{"formula": "the reaction CH3OH* → CH3* + OH* on Ru(0001) precovered with 1.3 dmbd per nm²", "case": "1.59 nm² cell, dmbd: 2,3-dimethylbutadiene", "xc": "harmonic transition-state theory on optB88-vdW//rev-vdW-DF2", "remark": "the same calculation in rev-vdW-DF2 missed its lab check on clean surfaces' barriers; only an estimate, as no saddle converged", "log10 of the forward rate constant in s⁻¹ at 200 °C": 0.8, "log10 of the forward rate constant in s⁻¹ at 300 °C": 2.9, "log10 of the forward rate constant in s⁻¹ at 400 °C": 4.4, "log10(k_rev/s⁻¹) at 300 °C, per site at unit coverages": -4.3, "log10(s_r) at 300 °C, with s_r the reactive sticking coefficient without blocking by the layer": -7.7}
{"formula": "the reaction Mo((CH3)3CN)2Cl2* → Mo(CH3C(CH2)(CH3)N)((CH3)3CN)Cl2* + H* on Mo(110) precovered with 11.4 H per nm²", "case": "1.75 nm² cell", "xc": "harmonic transition-state theory on r2SCAN+rVV10//rev-vdW-DF2", "remark": "the same calculation in rev-vdW-DF2 missed its lab check on clean surfaces' barriers; may be too fast, as any rise to the separated fragments isn't counted", "log10 of the forward rate constant in s⁻¹ at 200 °C": 5.1, "log10 of the forward rate constant in s⁻¹ at 300 °C": 6.4, "log10 of the forward rate constant in s⁻¹ at 400 °C": 7.4, "log10(s_r) at 300 °C, with s_r the reactive sticking coefficient without blocking by the layer": 0.0}
{"formula": "CHCOH* → CCOH* + H* on Al/Ru-terminated RuAl(110)", "xc": "harmonic transition-state theory on optB88-vdW//rev-vdW-DF2", "remark": "the same calculation in rev-vdW-DF2 missed its lab check on barriers", "log10 of the forward rate constant in s⁻¹ at 200 °C": 4.6, "log10 of the forward rate constant in s⁻¹ at 300 °C": 6.2, "log10 of the forward rate constant in s⁻¹ at 400 °C": 7.4, "log10(k_rev/s⁻¹) at 300 °C, per site at unit coverages": 7.2, "log10 of the reaction probability per gas-surface collision at 300 °C": 0.0}
{"formula": "reaction Rh(EtCp)(cod)* + O* → Rh(cod)* + cyclo[C(CH2CH3)(O)CHCHCHCH]* on Rh(111) precovered with 7.6 O per nm²", "case": "1.57 nm² cell, cod: 1,5-cyclooctadiene", "xc": "harmonic transition-state theory on RPBE//rev-vdW-DF2", "remark": "includes a transfer of charge that depends on the cell, and is probably overstated; the layer has a lower arrangement that the search missed; the barrier may be too high, as the path starts above the reactants' lowest state; the layer rearranges into a higher form than its reference, and a lower one may exist; the search may have missed a lower arrangement of the layer; the barrier may be too low, as DFT didn't follow the whole path; a lower path may have been missed; DFT didn't follow the whole path; may be too fast, as any rise to the separated fragments isn't counted", "log10 of the forward rate coefficient in s⁻¹ per surface site at 200 °C, for unit coverages of the reactants": -11.5, "log10 of the forward rate coefficient in s⁻¹ per surface site at 300 °C, for unit coverages of the reactants": -7.3, "log10 of the forward rate coefficient in s⁻¹ per surface site at 400 °C, for unit coverages of the reactants": -4.3}
{"formula": "the reaction Co(Me-amd)2* → Co(CH3NC(CH2)NCH3)(Me-amd)* + H* on Si-terminated CoSi2(111) precovered with 8.1 Cl per nm²", "case": "1.49 nm² cell, Me-amd: N,N'-dimethylacetamidinate", "xc": "harmonic transition-state theory on RPBE//rev-vdW-DF2", "remark": "the surface itself rearranges; includes a transfer of charge that depends on the cell, and is probably overstated; may be too fast, as any rise to the separated fragments isn't counted", "log10 of the forward rate constant in s⁻¹ at 200 °C": -21.5, "log10 of the forward rate constant in s⁻¹ at 300 °C": -15.8, "log10 of the forward rate constant in s⁻¹ at 400 °C": -11.8}
{"formula": "HCOOH* dissociation into HCO* and OH* on Ir(100)", "xc": "harmonic transition-state theory on rev-vdW-DF2", "remark": "this method missed its lab check on barriers", "log10 of the forward rate constant in s⁻¹ at 200 °C": 9.6, "log10 of the forward rate constant in s⁻¹ at 300 °C": 9.9, "log10 of the forward rate constant in s⁻¹ at 400 °C": 10.2, "log10(k_rev/s⁻¹) at 300 °C, per site at unit coverages": 4.6, "log10 of the reaction probability per gas-surface collision at 300 °C": -0.1}
{"formula": "surface reaction AlCl_ad → Al_ad + Cl_ad on the Al termination of NiAl(100)", "xc": "harmonic transition-state theory on r2SCAN+rVV10//rev-vdW-DF2", "remark": "the same calculation in rev-vdW-DF2 missed its lab check on barriers", "log10 of the forward rate constant in s⁻¹ at 200 °C": 6.3, "log10 of the forward rate constant in s⁻¹ at 300 °C": 7.3, "log10 of the forward rate constant in s⁻¹ at 400 °C": 8.1, "log10(k_rev/s⁻¹) at 300 °C, per site at unit coverages": 4.5, "log10 of the reaction probability per gas-surface collision at 300 °C": 0.0}
{"formula": "Cl transfer from adsorbed SiCl2F to the Mo/Si-terminated tetragonal MoSi2(110) surface to give SiClF* and Cl*", "xc": "harmonic transition-state theory on RPBE//rev-vdW-DF2", "log10 of the forward rate constant in s⁻¹ at 200 °C": 13.0, "log10 of the forward rate constant in s⁻¹ at 300 °C": 13.1, "log10 of the forward rate constant in s⁻¹ at 400 °C": 13.1, "log10(k_rev/s⁻¹) at 300 °C, per site at unit coverages": 10.7}
{"formula": "Al(N(CH3)2)2Cl* decomposition to Al(N(CH3)2)Cl* and N(CH3)2* on the Al-terminated (10-11) surface of Ni2Al3", "xc": "harmonic transition-state theory on r2SCAN+rVV10//rev-vdW-DF2", "remark": "the same calculation in rev-vdW-DF2 missed its lab check on barriers", "log10 of the forward rate constant in s⁻¹ at 200 °C": 4.0, "log10 of the forward rate constant in s⁻¹ at 300 °C": 5.7, "log10 of the forward rate constant in s⁻¹ at 400 °C": 6.9, "log10(k_rev/s⁻¹) at 300 °C, per site at unit coverages": 6.4, "log10 of the reaction probability per gas-surface collision at 300 °C": 0.0}
{"formula": "the reaction SiBr2Cl* → SiBrCl* + Br* on Si/Ti-terminated C54-TiSi2(131) (axes a < b < c)", "xc": "harmonic transition-state theory on rev-vdW-DF2", "remark": "this method missed its lab check on barriers; the saddle is mainly another motion than the bond's breaking; further bonds break past the saddle", "log10 of the forward rate constant in s⁻¹ at 200 °C": 6.8, "log10 of the forward rate constant in s⁻¹ at 300 °C": 7.8, "log10 of the forward rate constant in s⁻¹ at 400 °C": 8.4, "log10(k_rev/s⁻¹) at 300 °C, per site at unit coverages": -2.2}